First-principles data

cubic Co1 Ir1 Sc1 Sn1(110) surface (No. 216), d_slab = 8.9 Å; HSE (remark: doubtful: it includes the strain energy of another functional's geometry); surface energy: 1.59 J/m2
orthorhombic Ag1 In2 Ni1(010) surface (No. 44), d_slab = 10.8 Å; PET-OMat-S (machine-learned potential) (remark: doubtful: the cell's symmetry or starting geometry may have kept it from a lower structure); surface energy: 0.82 J/m2
Au4Ag5 (I4/mmm), (110) surface, 18.3 Å film; EAM (force field); surface energy: 1.22 J/m2
orthorhombic Al2 In1 N1 P2(100) surface (No. 44), d_slab = 9.4 Å; vdW-DF2 (remark: doubtful: it includes the strain energy of another functional's geometry); surface energy: 0.97 J/m2
monoclinic Ge1 Si1 Ti1 Zr1(010) surface (No. 6), d_slab = 5.5 Å; PET-OMat-S (machine-learned potential); surface energy: 1.56 J/m2
monoclinic N1 Ta1 V2(001) surface (No. 12), d_slab = 5.6 Å; AM05 (remark: doubtful: it includes the strain energy of another functional's geometry); surface energy: 3.95 J/m2
trigonal La1 O6 Pt1 Sb1(112̄0) surface (No. 149), d_slab = 5.3 Å; MACE-MPA-0+D3(BJ) (machine-learned potential); surface energy: 1.45 J/m2
tetragonal Hf3 Pd1 Ru2(110) surface (No. 123), d_slab = 9.0 Å; r2SCAN+SOC (remark: doubtful: it includes the strain energy of another functional's geometry); surface energy: 2.02 J/m2
tetragonal Ag1 Cu3(110) surface (No. 123), d_slab = 7.6 Å; HSE (remark: doubtful: it includes the strain energy of another functional's geometry); surface energy: 1.13 J/m2
tetragonal As1 F5 O1 Rb2(100) surface (No. 107), d_slab = 11.8 Å; PBEsol+D3(BJ) (remark: doubtful: it includes the strain energy of another functional's geometry); surface energy: 0.31 J/m2
tetragonal F2 O1 Sb2 Sr2 Zr2(100) surface (No. 139), d_slab = 8.6 Å; r²SCAN; surface energy: 1.02 J/m2
LiAuS2 (C2/m), (010) surface, 12.4 Å film; HSE; surface energy: 0.82 J/m2
orthorhombic Ba1 O3 Sn2(001) surface (No. 74), d_slab = 15.4 Å; LDA (remark: doubtful: it includes the strain energy of another functional's geometry); surface energy: 0.36 J/m2
trigonal Ag7 Pd2(0001) surface (No. 162), d_slab = 20.8 Å; PET-OMat-S (machine-learned potential); surface energy: 0.75 J/m2
trigonal cobalt monoaluminide(112̄0) surface (No. 156), d_slab = 5.3 Å; GGA-PBEsol; surface energy: 1.88 J/m2
monoclinic Be1 S2 Zn1(112̄0) surface (No. 8), d_slab = 3.6 Å; CHGNet 0.3.0+D3(BJ) (machine-learned potential); surface energy: 0.53 J/m2
Li2AuSn2 (I41/amd), (001) surface, 14.7 Å film; PBEsol+D3 (remark: doubtful: it includes the strain energy of another functional's geometry); surface energy: 1.29 J/m2
monoclinic Fe1 Ni1 Se4(010) surface (No. 14), d_slab = 11.6 Å; HSE (remark: doubtful: it includes the strain energy of another functional's geometry); surface energy: 0.53 J/m2
orthorhombic Bi1 O3 V1(100) surface (No. 62), d_slab = 11.2 Å; GGA-PBEsol; surface energy: 0.96 J/m2
BaAgBiTe3 (P21/m), (010) surface, 4.5 Å film; r2SCAN+rVV10; surface energy: 0.46 J/m2
hexagonal europium(101̄0) surface (No. 194), d_slab = 9.9 Å; GGA-PBEsol; surface energy: 0.64 J/m2
rhombohedral Fe1 Ge2 Y1(112̄0) surface (No. 166), d_slab = 4.0 Å; MACE-MPA-0 (machine-learned potential) (remark: not the ground state); surface energy: 1.10 J/m2
orthorhombic Sb1 Ti5(010) surface (No. 65), d_slab = 13.0 Å; LDA (remark: doubtful: it includes the strain energy of another functional's geometry); surface energy: 2.37 J/m2
hexagonal Ca1 Mg3(0001) surface (No. 194), d_slab = 10.6 Å; GGA-PBEsol; surface energy: 0.64 J/m2
MoSi2-type Au₂Al(100) surface, d_slab = 8.3 Å; HISS (remark: doubtful: it includes the strain energy of another functional's geometry); surface energy: 1.32 J/m2
tetragonal Fe1 Si2 Zr2(100) surface (No. 127), d_slab = 12.3 Å; r²SCAN; surface energy: 2.19 J/m2
hexagonal Ce1 Sn1(101̄0) surface (No. 194), d_slab = 3.8 Å; r²SCAN; surface energy: 0.75 J/m2
tetragonal Nb1 Ti2 Zn3(110) surface (No. 123), d_slab = 6.0 Å; HISS+SOC (remark: doubtful: it includes the strain energy of another functional's geometry); surface energy: 2.13 J/m2
Nb4AuSiC2 (P-6m2), (11-20) surface, 6.3 Å film; r²SCAN; surface energy: 2.36 J/m2
monoclinic Mo10 Ta1(110) surface (No. 12), d_slab = 12.4 Å; HSE (remark: doubtful: it includes the strain energy of another functional's geometry); surface energy: 3.50 J/m2
tetragonal In2 N4 Sc1 Y1(100) surface (No. 119), d_slab = 7.1 Å; PET-OMAD-S (machine-learned potential); surface energy: 0.93 J/m2
rhombohedral Ba2 Bi1 Ca1 O6(112̄0) surface (No. 148), d_slab = 9.2 Å; GGA-PBEsol; surface energy: 0.85 J/m2